At the ωB97M-V/SMD//B3LYP-D4 level, the aqueous cleavage of the Si-N bond of Si(NHSiH3)2(OH)-NHSiH3 (a cluster model of silicon nitride) by water (helped by H2SO4) (3 further explicit waters, etchant at 1 mol/L, its parts already together, associative path) (remark: this method missed its lab check) shows a Gibbs energy of the reactant complex relative to the separated reactants (25 °C) of 17.1 kJ/mol, a Gibbs energy of the first transition state relative to the separated reactants (Si-O forms, 25 °C) of 31.3 kJ/mol, a Gibbs energy of the first intermediate relative to the separated reactants (adduct, 25 °C) of 20.1 kJ/mol, a Gibbs energy of the second transition state relative to the separated reactants (H transfer, 25 °C) of 32.0 kJ/mol, a Gibbs energy of the second intermediate relative to the separated reactants (adduct, 25 °C) of 25.2 kJ/mol and a Gibbs energy of the third transition state relative to the separated reactants (2 H transfers, 25 °C) of 31.3 kJ/mol.

At the LC-ωPBE-D3(BJ)/SMD//B3LYP-D4 level, the aqueous cleavage of the Si-N bond of Si(NH2)2(OH)-NHSiH3 (a cluster model of silicon nitride) by water (helped by ethylenediamine) (3 further explicit waters, etchant at 1 mol/L, associative path) (remark: this method missed its lab check) shows a Gibbs energy of the reactant complex relative to the separated reactants (25 °C) of 12.0 kJ/mol, a Gibbs energy of the first transition state relative to the separated reactants (Si-O forms and H transfer, 25 °C) of 49.4 kJ/mol, a Gibbs energy of the first intermediate relative to the separated reactants (adduct, 25 °C) of 40.0 kJ/mol, a Gibbs energy of the second transition state relative to the separated reactants (H transfer, 25 °C) of 59.9 kJ/mol, a Gibbs energy of the second intermediate relative to the separated reactants (adduct, 25 °C) of 0.4 kJ/mol and a Gibbs energy of the third transition state relative to the separated reactants (2 H transfers, 25 °C) of 45.4 kJ/mol.

According to LC-ωPBE-D3(BJ)/SMD//B3LYP-D4, Hf–O bond cleavage in Hf(OH)3-OHf(OH)3 (a cluster model of HfO2) by F⁻ in aqueous solution (1 further explicit water, etchant at 1 mol/L, a path on which the metal first binds the new group) (remark: this method missed its lab check; includes the metal's uptake of water; the metal may hold too few waters; with so few waters the separated reactants lie too high, so the etchant seems too reactive; forms with a further bridge, which can be much lower, were left out) has a Gibbs energy of the reactant complex relative to the separated reactants (25 °C) of -31.0 kJ/mol, a Gibbs energy of the first transition state relative to the separated reactants (Hf-F forms, 25 °C) of -28.0 kJ/mol, a Gibbs energy of the first intermediate relative to the separated reactants (with the bond whole and a new group other than water on the metal, 25 °C) of -97.6 kJ/mol, a Gibbs energy of the second transition state relative to the separated reactants (H transfer, 25 °C) of -43.6 kJ/mol, a Gibbs energy of the second intermediate relative to the separated reactants (with the bond whole and a new group other than water on the metal, 25 °C) of -98.8 kJ/mol and a Gibbs energy of the third transition state relative to the separated reactants (Hf-O breaks, 25 °C) of -34.3 kJ/mol.

According to ωB97M-V/C-PCM//B3LYP-D4, the aqueous cleavage of the Si-Si bond of SiF-Si at a corner of a ten-atom cage cut from silicon and capped with H, as on a (111) face (a cluster model of silicon) by water (3 further explicit waters, in pure water, associative path) (remark: this method missed its lab check) has a Gibbs energy of the reactant complex relative to the separated reactants (25 °C) of 29.4 kJ/mol, a Gibbs energy of the first transition state relative to the separated reactants (Si-O forms, 25 °C) of 84.2 kJ/mol, a Gibbs energy of the intermediate relative to the separated reactants (adduct, 25 °C) of 74.7 kJ/mol, a Gibbs energy of the second transition state relative to the separated reactants (Si-Si breaks and 2 H transfers, 25 °C) of 113.0 kJ/mol and a Gibbs energy of the product complex relative to the separated reactants (25 °C) of -54.7 kJ/mol.

At the ωB97M-V/C-PCM//B3LYP-D4 level, the aqueous Si(OH)3-H + H2O reaction (Si-H cleavage) (3 further explicit waters, in pure water, associative path) (remark: this method missed its lab check) shows a Gibbs energy of the reactant complex relative to the separated reactants (25 °C) of 9.2 kJ/mol, a Gibbs energy of the first transition state relative to the separated reactants (Si-O forms and 2 H transfers, 25 °C) of 96.5 kJ/mol, a Gibbs energy of the intermediate relative to the separated reactants (adduct, 25 °C) of 92.5 kJ/mol, a Gibbs energy of the second transition state relative to the separated reactants (Si-H breaks and H transfer, 25 °C) of 109.5 kJ/mol and a Gibbs energy of the product complex relative to the separated reactants (25 °C) of -74.6 kJ/mol.

At the r2SCAN-D4/SMD//B3LYP-D4 level, the wet-etch step in which aqueous OH⁻ breaks the In-P bond of the InP cluster model InCl2(H2O)-PH2 (3 further explicit waters, etchant at 1 mol/L, hydrolysis) (remark: this method missed its lab check; includes the metal's uptake of water; the metal may hold too few waters) shows a Gibbs energy of the reactant complex relative to the separated reactants (25 °C) of -40.9 kJ/mol, a Gibbs energy of the first transition state relative to the separated reactants (3 H transfers, 25 °C) of 41.9 kJ/mol, a Gibbs energy of the intermediate relative to the separated reactants (with the bond whole and no new group other than water on the metal, 25 °C) of -10.1 kJ/mol, a Gibbs energy of the second transition state relative to the separated reactants (In-P breaks, 25 °C) of -0.9 kJ/mol and a Gibbs energy of the product complex relative to the separated reactants (25 °C) of -7.5 kJ/mol.

At the LC-ωPBE-D3(BJ)/SMD//B3LYP-D4 level, HF attack on a Sn(OH)3-OSn(OH)3 cluster representing SnO2 with Sn–O bond rupture in aqueous medium (1 further explicit water, etchant at 1 mol/L, a path on which the metal first binds the new group) (remark: this method missed its lab check; includes the metal's uptake of water; the metal may hold too few waters; forms with a further bridge, which can be much lower, were left out) shows a Gibbs energy of the reactant complex relative to the separated reactants (25 °C) of -3.7 kJ/mol, a Gibbs energy of the first transition state relative to the separated reactants (Sn-F forms and H transfer, 25 °C) of 2.8 kJ/mol, a Gibbs energy of the intermediate relative to the separated reactants (with the bond whole and a new group other than water on the metal, 25 °C) of -57.7 kJ/mol, a Gibbs energy of the second transition state relative to the separated reactants (Sn-O breaks, 25 °C) of -3.3 kJ/mol and a Gibbs energy of the product complex relative to the separated reactants (25 °C) of -4.7 kJ/mol.

According to LC-ωPBE-D3(BJ)/SMD//B3LYP-D4, the Sn–O bond-breaking reaction of HCl with the Sn(OH)3-OSn(OH)2CH3 cluster (Sn-oxo photoresist model) in water (3 further explicit waters, etchant at 1 mol/L, its parts already together, a path on which the metal first binds the new group) (remark: this method missed its lab check; includes the metal's uptake of water; the metal may hold too few waters; forms with a further bridge, which can be much lower, were left out) has a Gibbs energy of the reactant complex relative to the separated reactants (25 °C) of -49.3 kJ/mol, a Gibbs energy of the first transition state relative to the separated reactants (Sn-Cl forms, 25 °C) of -29.1 kJ/mol, a Gibbs energy of the intermediate relative to the separated reactants (with the bond whole and a new group other than water on the metal, 25 °C) of -83.6 kJ/mol, a Gibbs energy of the second transition state relative to the separated reactants (Sn-O breaks, 25 °C) of -54.6 kJ/mol and a Gibbs energy of the product complex relative to the separated reactants (25 °C) of -78.1 kJ/mol.

At the LC-ωPBE-D3(BJ)/SMD//B3LYP-D4 level, Si–N bond cleavage in Si(NH2)3-NHSiH3 (a silicon nitride cluster model) by OH⁻ with N(CH3)4⁺ in aqueous solution (3 further explicit waters, etchant at 1 mol/L, its parts already together, associative path) (remark: this method missed its lab check) shows a Gibbs energy of the reactant complex relative to the separated reactants (25 °C) of 24.1 kJ/mol, a Gibbs energy of the first transition state relative to the separated reactants (Si-O forms, 25 °C) of 74.4 kJ/mol, a Gibbs energy of the first intermediate relative to the separated reactants (adduct, 25 °C) of 34.4 kJ/mol, a Gibbs energy of the second transition state relative to the separated reactants (H transfer, 25 °C) of 34.3 kJ/mol, a Gibbs energy of the second intermediate relative to the separated reactants (adduct, 25 °C) of 14.7 kJ/mol and a Gibbs energy of the third intermediate relative to the separated reactants (adduct, 25 °C) of 62.0 kJ/mol.

At the ωB97M-V/SMD//B3LYP-D4 level, the oxidation of the Ge–Si bond in SiGe (modeled by the cluster GeH2(SiH3)-SiH3) by H2O2 combined with HCl in aqueous solution (3 further explicit waters, etchant at 1 mol/L, its parts already together, one-step oxidation) (remark: this method missed its lab check) shows a Gibbs energy of the reactant complex relative to the separated reactants (25 °C) of 28.7 kJ/mol, a Gibbs energy of the transition state relative to the separated reactants (Ge-O forms, Si-O forms, Ge-Si breaks, O-O breaks and H transfer, 25 °C) of 140.6 kJ/mol and a Gibbs energy of the product complex relative to the separated reactants (25 °C) of -424.5 kJ/mol.

At the DLPNO-CCSD(T)/CBS//B3LYP-D4 plus ωB97M-V/SMD solvation level, the aqueous cleavage of the Si-O bond of Si(CH3)(OH)2-OSiH3 (a cluster model of a low-k organosilicate) by F⁻ (3 further explicit waters, etchant at 1 mol/L, associative path) (remark: this method missed its lab check) shows a Gibbs energy of the reactant complex relative to the separated reactants (25 °C) of 23.7 kJ/mol, a Gibbs energy of the first transition state relative to the separated reactants (Si-F forms, 25 °C) of 63.3 kJ/mol, a Gibbs energy of the intermediate relative to the separated reactants (adduct, 25 °C) of 43.7 kJ/mol, a Gibbs energy of the second transition state relative to the separated reactants (Si-O breaks, 25 °C) of 67.0 kJ/mol and a Gibbs energy of the product complex relative to the separated reactants (25 °C) of 35.6 kJ/mol.

At the r2SCAN-D4/SMD//B3LYP-D4 level, the aqueous cleavage of the Si-O bond of SiH2(SiH3)-OH (a cluster model of silicon) by F⁻ (3 further explicit waters, etchant at 1 mol/L, associative path) (remark: this method missed its lab check) shows a Gibbs energy of the reactant complex relative to the separated reactants (25 °C) of 12.8 kJ/mol, a Gibbs energy of the intermediate relative to the separated reactants (adduct, 25 °C) of 30.5 kJ/mol and a Gibbs energy of the product complex relative to the separated reactants (25 °C) of 31.7 kJ/mol.

According to r2SCAN-D4/SMD//B3LYP-D4, the Si-N cleavage reaction in the SiN_x wet etch by aqueous HF (model cluster Si(NH2)2F-NHSiH3) (2 further explicit waters, etchant at 1 mol/L, associative path) (remark: this method missed its lab check) has a Gibbs energy of the reactant complex relative to the separated reactants (25 °C) of 12.0 kJ/mol, a Gibbs energy of the first intermediate relative to the separated reactants (adduct, 25 °C) of -57.6 kJ/mol, a Gibbs energy of the second transition state relative to the separated reactants (Si-O forms and 2 H transfers, 25 °C) of -9.7 kJ/mol, a Gibbs energy of the second intermediate relative to the separated reactants (adduct, 25 °C) of -90.4 kJ/mol, a Gibbs energy of the third intermediate relative to the separated reactants (adduct, 25 °C) of -46.3 kJ/mol and a Gibbs energy of the fourth transition state relative to the separated reactants (H transfer, 25 °C) of -47.1 kJ/mol.

According to PBE0-D3(BJ)/SMD//B3LYP-D4, the aqueous cleavage of the Si-F bond of Si(SiH3)3-F (a cluster model of silicon after a halogen's etch) by OH⁻ (6 further explicit waters, etchant at 1 mol/L, associative path) (remark: this method missed its lab check) has a Gibbs energy of the reactant complex relative to the separated reactants (25 °C) of 26.4 kJ/mol, a Gibbs energy of the intermediate relative to the separated reactants (adduct, 25 °C) of -5.7 kJ/mol, a Gibbs energy of the second transition state relative to the separated reactants (Si-F breaks, 25 °C) of -6.4 kJ/mol and a Gibbs energy of the product complex relative to the separated reactants (25 °C) of -34.8 kJ/mol.

At the PBE0-D3(BJ)/SMD//B3LYP-D4 level, the aqueous cleavage of the Si-Si bond of SiF-Si across the dimer of a nine-atom cage cut from Si(100) and capped with H (a cluster model of silicon) by water (3 further explicit waters, in pure water, direct path with no adduct) (remark: this method missed its lab check) shows a Gibbs energy of the reactant complex relative to the separated reactants (25 °C) of 20.1 kJ/mol, a Gibbs energy of the first transition state relative to the separated reactants (Si-O forms, Si-Si breaks and H transfer, 25 °C) of 86.4 kJ/mol, a Gibbs energy of the intermediate relative to the separated reactants (with the bond broken and a new group on the center, 25 °C) of 54.7 kJ/mol, a Gibbs energy of the second transition state relative to the separated reactants (2 H transfers, 25 °C) of 57.9 kJ/mol and a Gibbs energy of the product complex relative to the separated reactants (25 °C) of -60.9 kJ/mol.

At the r2SCAN-D4/SMD//B3LYP-D4 level, the aqueous cleavage of the Si-O bond of Si(OH)3-OCH3 (a cluster model of deposited SiO2) by acid hydrolysis with H3O⁺ (3 further explicit waters, etchant at 1 mol/L, associative path) (remark: this method missed its lab check; probably too high, as the hydronium must stay beside the bond) shows a Gibbs energy of the reactant complex relative to the separated reactants (25 °C) of 18.8 kJ/mol, a Gibbs energy of the first transition state relative to the separated reactants (Si-O forms and H transfer, 25 °C) of 60.6 kJ/mol, a Gibbs energy of the intermediate relative to the separated reactants (adduct, 25 °C) of 56.7 kJ/mol, a Gibbs energy of the second transition state relative to the separated reactants (Si-O breaks and H transfer, 25 °C) of 57.9 kJ/mol and a Gibbs energy of the product complex relative to the separated reactants (25 °C) of 19.7 kJ/mol.

At the PBE0-D3(BJ)/SMD//B3LYP-D4 level, the aqueous cleavage of the Si-C bond of SiF3-CH3 (a cluster model of a low-k organosilicate) by HF (4 further explicit waters, etchant at 1 mol/L, associative path) (remark: this method missed its lab check) shows a Gibbs energy of the reactant complex relative to the separated reactants (25 °C) of 32.4 kJ/mol, a Gibbs energy of the first transition state relative to the separated reactants (Si-F forms and H transfer, 25 °C) of 44.2 kJ/mol, a Gibbs energy of the intermediate relative to the separated reactants (adduct, 25 °C) of 25.7 kJ/mol, a Gibbs energy of the second transition state relative to the separated reactants (Si-O forms, Si-C breaks and 2 H transfers, 25 °C) of 141.3 kJ/mol and a Gibbs energy of the product complex relative to the separated reactants (25 °C) of -69.5 kJ/mol.

At the PBE0-D3(BJ)/SMD//B3LYP-D4 level, the aqueous cleavage of the Ta-O bond of TaO(OH)2-OTaO(OH)2 (a cluster model of Ta2O5) by water (helped by NH3) (3 further explicit waters, etchant at 1 mol/L, hydrolysis) (remark: this method missed its lab check; includes the metal's uptake of water; the metal may hold too few waters; forms with a further bridge, which can be much lower, were left out) shows a Gibbs energy of the reactant complex relative to the separated reactants (25 °C) of -77.2 kJ/mol and a Gibbs energy of the product complex relative to the separated reactants (25 °C) of -22.8 kJ/mol.

At the ωB97M-V/C-PCM//B3LYP-D4 level, the reaction Si(OH)F2-OSiH3 + CH3COOH (aq, Si-O cleavage, SiO2 cluster model) (3 further explicit waters, etchant at 1 mol/L, associative path) (remark: this method missed its lab check) shows a Gibbs energy of the reactant complex relative to the separated reactants (25 °C) of 19.2 kJ/mol, a Gibbs energy of the intermediate relative to the separated reactants (adduct, 25 °C) of 50.5 kJ/mol, a Gibbs energy of the second transition state relative to the separated reactants (Si-O breaks and 2 H transfers, 25 °C) of 75.9 kJ/mol and a Gibbs energy of the product complex relative to the separated reactants (25 °C) of 68.2 kJ/mol.

According to ωB97M-V/C-PCM//B3LYP-D4, the aqueous reaction HfF3-OSi(OH)3 + F⁻ (Hf–O cleavage, Hf silicate cluster model) (3 further explicit waters, etchant at 1 mol/L, a path on which the metal first binds the new group) (remark: this method missed its lab check; includes the metal's uptake of water; the metal may hold too few waters; forms with a further bridge, which can be much lower, were left out) has a Gibbs energy of the reactant complex relative to the separated reactants (25 °C) of -147.7 kJ/mol, a Gibbs energy of the first transition state relative to the separated reactants (Hf-F forms, 25 °C) of -114.7 kJ/mol, a Gibbs energy of the first intermediate relative to the separated reactants (with the bond whole and a new group other than water on the metal, 25 °C) of -176.6 kJ/mol, a Gibbs energy of the second transition state relative to the separated reactants (2 H transfers, 25 °C) of -134.9 kJ/mol, a Gibbs energy of the second intermediate relative to the separated reactants (with the bond whole and a new group other than water on the metal, 25 °C) of -147.6 kJ/mol and a Gibbs energy of the product complex relative to the separated reactants (25 °C) of -153.6 kJ/mol.

According to r2SCAN-D4/SMD//B3LYP-D4, Si(OSiH3)F2–OSiH3 + H2O (aqueous Si–O cleavage assisted by H3PO4, SiO2 cluster model) (3 further explicit waters, etchant at 1 mol/L, associative path) (remark: this method missed its lab check) has a Gibbs energy of the reactant complex relative to the separated reactants (25 °C) of 17.4 kJ/mol, a Gibbs energy of the first transition state relative to the separated reactants (Si-O forms, 25 °C) of 44.5 kJ/mol, a Gibbs energy of the first intermediate relative to the separated reactants (adduct, 25 °C) of 38.6 kJ/mol, a Gibbs energy of the second intermediate relative to the separated reactants (adduct, 25 °C) of 36.2 kJ/mol, a Gibbs energy of the third intermediate relative to the separated reactants (adduct, 25 °C) of 47.6 kJ/mol and a Gibbs energy of the product complex relative to the separated reactants (25 °C) of 29.3 kJ/mol.

At the PBE0-D3(BJ)/SMD//B3LYP-D4 level, the wet-etch step in which aqueous OH⁻ breaks the Ge-Si bond of the SiGe cluster model Ge(SiH3)3-SiH3 (3 further explicit waters, etchant at 1 mol/L, direct path with no adduct) (remark: this method missed its lab check) shows a Gibbs energy of the reactant complex relative to the separated reactants (25 °C) of 34.2 kJ/mol, a Gibbs energy of the intermediate relative to the separated reactants (with the bond broken and a new group on the center, 25 °C) of 125.4 kJ/mol, a Gibbs energy of the second transition state relative to the separated reactants (H transfer, 25 °C) of 130.7 kJ/mol and a Gibbs energy of the product complex relative to the separated reactants (25 °C) of 53.8 kJ/mol.

At the PBE0-D3(BJ)/SMD//B3LYP-D4 level, the aqueous cleavage of the Si-Si bond of Si(OSiH3)(SiH3)(OH)-SiH3 (a cluster model of silicon with oxygen) by HF (3 further explicit waters, etchant at 1 mol/L, associative path) (remark: this method missed its lab check) shows a Gibbs energy of the reactant complex relative to the separated reactants (25 °C) of 14.7 kJ/mol, a Gibbs energy of the intermediate relative to the separated reactants (adduct, 25 °C) of 52.7 kJ/mol, a Gibbs energy of the second transition state relative to the separated reactants (Si-Si breaks and 3 H transfers, 25 °C) of 77.1 kJ/mol and a Gibbs energy of the product complex relative to the separated reactants (25 °C) of -93.2 kJ/mol.

According to r2SCAN-D4/SMD//B3LYP-D4, Si–N bond cleavage in the silicon nitride cluster model Si(NHSiH3)2(OH)-NHSiH3 by HF with H3PO4 in aqueous solution (3 further explicit waters, etchant at 1 mol/L, its parts already together, associative path) (remark: this method missed its lab check) has a Gibbs energy of the reactant complex relative to the separated reactants (25 °C) of 20.5 kJ/mol, a Gibbs energy of the first transition state relative to the separated reactants (Si-O forms, 25 °C) of 47.1 kJ/mol, a Gibbs energy of the first intermediate relative to the separated reactants (adduct, 25 °C) of 14.5 kJ/mol, a Gibbs energy of the second transition state relative to the separated reactants (H transfer, 25 °C) of 17.5 kJ/mol, a Gibbs energy of the second intermediate relative to the separated reactants (adduct, 25 °C) of 11.9 kJ/mol and a Gibbs energy of the third transition state relative to the separated reactants (Si-F forms and 2 H transfers, 25 °C) of 28.3 kJ/mol.